Formula  System  Theory  Remark  C_Q (e²qQ/h) of ⁶⁷Zn [MHz]  Electric field gradient asymmetry parameter
amorphous gallium-zinc oxide (1:2 Ga:Zn)  Zn atom (bonded to 4 O at 1.90 to 2.13 Å), non-defective cell, melt-quench realization 7  r2SCAN  such values missed their lab check; a learned potential made the glass  25.9  0.54
amorphous indium-zinc oxide (1:2 In:Zn)  Zn atom (bonded to 5 O; to 4 O without the defect; 2.72 Å from the defect) at interstitial H (charge -1; as a hydroxyl; nearest metals Zn at 2.5 Å, Zn at 2.7 Å, In at 2.8 Å, Zn at 2.8 Å and In at 3.1 Å)  r2SCAN  such values missed their lab check; a learned potential made the glass; it may ionize in a larger cell; metals trap two of the electrons, and in HSE06 such forms are almost never as stable as charge +1; includes a lasting rearrangement of the glass  23.7  0.22
amorphous Ga-Zn oxide (Ga:Zn = 1:5)  Zn atom (bonded to 4 O at 1.85 to 2.37 Å), defect-free, quenched sample 6  r2SCAN  such values missed their lab check; a learned potential made the glass  -40.1  0.84